DFT results

Crystal & Space group & Theory & Result \\
\hline
GaLiFr2F6 & P-3m1, No. 164 & r2SCAN meta-GGA & electrons per atom (filled shells, Ga 4s) 0.4; band centre from the valence band top (filled shells, Ga 4s) -4.39 eV; electrons per atom (filled shells, Ga 4p) 0.6; band centre from the valence band top (filled shells, Ga 4p) -2.57 eV; electrons per atom (filled shells, F 2p) 5.7; band centre from the valence band top (filled shells, F 2p) -0.98 eV \\
Y2Ir3Ge5 & Cmc21 & r2SCAN meta-GGA & electrons per atom (filled shells, Ge 4p) 2.7; band centre from the Fermi level (filled shells, Ge 4p) -3.67 eV \\
Y6P2Te3S & C2/m & r2SCAN+rVV10 & electrons per atom (filled shells, Y 4d) 2.1; electrons per atom (filled shells, P 3p) 3.9; band centre from the Fermi level (filled shells, P 3p) -3.46 eV; electrons per atom (filled shells, Te 5s) 1.6; band centre from the Fermi level (filled shells, Te 5s) -12.39 eV; electrons per atom (filled shells, Te 5p) 4.6 \\
Sn2AlAu3 & Pm, No. 6 & r2SCAN meta-GGA & electrons per atom (filled shells, Sn 5p) 2.5; band centre from the Fermi level (filled shells, Sn 5p) -3.75 eV \\
La3Ga2Ge3 & I4cm & r2SCAN meta-GGA & electrons per atom (filled shells, La 5d) 2.2; band centre from the Fermi level (filled shells, La 5d) -2.13 eV; electrons per atom (filled shells, La 4f) 0.2; band centre from the Fermi level (filled shells, La 4f) -1.19 eV; electrons per atom (filled shells, Ga 4s) 1.2; band centre from the Fermi level (filled shells, Ga 4s) -5.92 eV \\
ZnPd9V2 & P4/mmm, No. 123 & r2SCAN meta-GGA & electrons per atom (filled shells, V 3d) 3.7; band centre from the Fermi level (filled shells, V 3d) -2.04 eV; electrons per atom (filled shells, Pd 4d) 9.3; band centre from the Fermi level (filled shells, Pd 4d) -2.96 eV; electrons per atom (filled shells, Zn 3d) 10; band centre from the Fermi level (filled shells, Zn 3d) -6.97 eV \\
In2Rh2La & P4/nmm, No. 129 & r2SCAN meta-GGA & electrons per atom (filled shells, La 5d) 1.9; band centre from the Fermi level (filled shells, La 5d) -2.44 eV; electrons per atom (filled shells, La 4f) 0.2; band centre from the Fermi level (filled shells, La 4f) -1.62 eV; electrons per atom (filled shells, Rh 4d) 8.5; band centre from the Fermi level (filled shells, Rh 4d) -2.14 eV \\
AlGa2Cu2Sr & Cmcm, No. 63 & r2SCAN meta-GGA & electrons per atom (filled shells, Cu 3d) 9.7; band centre from the Fermi level (filled shells, Cu 3d) -3.70 eV; electrons per atom (filled shells, Ga 4s) 1.2; band centre from the Fermi level (filled shells, Ga 4s) -6.76 eV; electrons per atom (filled shells, Ga 4p) 2.7; band centre from the Fermi level (filled shells, Ga 4p) -3.02 eV \\
Sc2Co3 & Immm & r2SCAN meta-GGA & electrons per atom (filled shells, Sc 3d) 1.9; band centre from the Fermi level (filled shells, Sc 3d) -2.04 eV; electrons per atom (filled shells, Co 3d) 7.8; band centre from the Fermi level (filled shells, Co 3d) -2.44 eV \\
MnNdAsO & P4/nmm, No. 129 & r2SCAN meta-GGA & electrons per atom (filled shells, Nd 5d) 1.4; band centre from the valence band top (filled shells, Nd 5d) -4.08 eV; electrons per atom (filled shells, Mn 3d) 5.5; band centre from the valence band top (filled shells, Mn 3d) -2.98 eV; electrons per atom (filled shells, As 4s) 1.7; band centre from the valence band top (filled shells, As 4s) -10.90 eV \\
Yb2O2CN2 & P-3m1, No. 164 & r2SCAN meta-GGA & electrons per atom (filled shells, O 2p) 4.9; band centre from the valence band top (filled shells, O 2p) -2.64 eV; electrons per atom (filled shells, N 2p) 3.9; band centre from the valence band top (filled shells, N 2p) -3.46 eV \\
Eu2CoS2O14Te2 & P-1, No. 2 & r2SCAN+U & electrons per atom (filled shells, O 2p) 4.9; band centre from the Fermi level (filled shells, O 2p) -3.58 eV \\